DFT results

With MACE-MPA-0+D3(BJ) (machine-learned potential), we obtain for Ag2BGaO4 (I-4, #82) an elastic stiffness constant C44 of 30.72 GPa, a Poisson's ratio (Hill) of 0.397, a longitudinal wave velocity of the polycrystalline aggregate of 5.120 km/s, an isotropic aggregate VS of 2.115 km/s and an elastic Debye temperature θD of 316.5 K.